Calculated properties

Formula, Symmetry, System, lab value, Theory, Result
KAlTe2, "I4/mcm, #140", -, -, HSE06, theoretical bandgap 2.44 eV
Zr2CI2, P3m1, -, -, r²SCAN+D4, volume 23.2 Å3/atom
LaSbSiO6, P-31c, -, -, r²SCAN, G 71 GPa; Young's modulus of elasticity 186 GPa
Ta2WRe, "Fm-3m, #225", -, -, r²SCAN, current spin polarization P (majority minus minority) 0.00 %; smallest principal value of the plasma frequency tensor 6.92 eV; max. eigenvalue of the ωp tensor 6.92 eV; resistivity–MFP product 9.2 10⁻¹⁶ Ω m²; product of bulk resistivity and mean free path along the most favourable axis 9.2 10⁻¹⁶ Ω m²; highest ρλ among the transport axes 9.2 10⁻¹⁶ Ω m²
AlNb2O6, P42/mnm, -, -, r²SCAN, K0 248 GPa
lead selenohypodiphosphate, "R-3, #148", "temperature: 600, bands: hse06, carriers: holes, doping: 19", -, "AMSET without the carriers' screening of phonons (r²SCAN's bands fitted to HSE06's, with spin-orbit coupling)", "Seebeck coefficient calculated with AMSET at 600 K and a hole concentration of 10¹⁹ cm⁻³ 495 μV K⁻¹; p-type PF_max (AMSET, 600 K) 8.8 μW/(cm K²); p-type PF_max (AMSET, best axis, 600 K) 12.7 μW/(cm K²); ratio of the maximum p-type power factor along the best axis to the worst-axis power factor at the same carrier concentration (AMSET, 600 K) 12.4; maximum p-type thermoelectric figure of merit at 600 K (assumed κL) 0.41"
Li2CuGaF6, Pnnm, -, -, HSE06, theoretical bandgap 3.59 eV
CaLa(O2)2F, "Pnma, #62", -, -, HSE06, HSE06 maximum zone-center phonon frequency without the non-analytical term correction 946 cm^-1; HSE06-calculated scattering efficiency S of the strongest Raman band above 50 cm⁻¹ 86.4 10⁻⁹ per cm and steradian; HSE06 differential Raman cross section per unit volume summed over all non-LO lines above 50 cm⁻¹ 260.9 10⁻⁹ per cm and steradian; fraction of the total integrated Raman intensity in the strongest peak (HSE06) 33 %; frequency of the highest-intensity Raman-active mode at the HSE06 level 941 cm^-1
Ti2O2N, C2/m, -, -, r²SCAN, K0 211 GPa
Sc3SnN, "Pm-3m, #221", -, -, r²SCAN, volume 17.6 Å3/atom
Ta2WFe, "Fm-3m, #225", -, -, r²SCAN, K0 219 GPa
AgAlSi2AsP3, "P1, #1", carriers: holes, -, "full matrix elements in PBEsol, on HSE06's bands", μh from full matrix elements 57 cm2/V·s
ordered Cs2Te1.5Se0.5S, "Pm, #6", -, -, DD-r²SCANH with spin-orbit coupling, DD-r2SCANH minimum direct gap minus fundamental gap 0.00 eV
TiNiSi-type MnCoGe, -, -, -, r²SCAN, G 65 GPa; Young's modulus of elasticity 170 GPa
silicon monotelluride, "R3m, #160", -, -, r²SCAN, ρ 5.11 g/cm3; formation energy ΔEcp relative to the most competing phases 368 meV atom⁻¹; cohesive energy per atom 3.21 eV/atom; density of states at the Fermi level 0.02 per eV per atom
wurtzite carborundum, -, -, "density = 3.2 g/cm³ (2H wurtzite, single crystal, X-ray density, X-ray diffraction); SiC (3C, F-43m): smallest direct gap = 6.0 eV (298 K)", HSE06, theoretical Eg (direct) 5.06 eV; ρ 3.24 g/cm3
Ba4PtP2, "I-42d, #122", "temperature: 600, bands: hse06, carriers: electrons, doping: 19", -, phonons at Γ and the response to a field (r²SCAN+rVV10), static relative permittivity supplied to AMSET 27.0; effective polar-optical-phonon (POP) energy 21 meV
Cu9Sc5Se12, "Cm, #8", -, -, HSE06, theoretical Eg (direct) 1.46 eV
CuBe2CoO4, P-3m1, -, -, r²SCAN+U, formation energy per atom -2.04 eV/atom
Ag3AuGa4Te8, "P1, #1", -, -, r²SCAN+rVV10, theoretical Eg (direct) 0.62 eV
LaCuO2, "Pnma, #62", -, -, r²SCAN, ρ 5.98 g/cm3; formation energy ΔEcp relative to the most competing phases 12 meV atom⁻¹; cohesive energy per atom 5.88 eV/atom
InGa2S3, "Pnnm, #58", -, -, r²SCAN+rVV10, net magnetization 0.00 μ_B/atom
chalcopyrite MgSnAs2, I-42d, -, -, HSE06, net magnetization 0.00 μ_B/atom
In2BiSe, "I41/amd, #141", -, -, r²SCAN+rVV10, volume 27.4 Å3/atom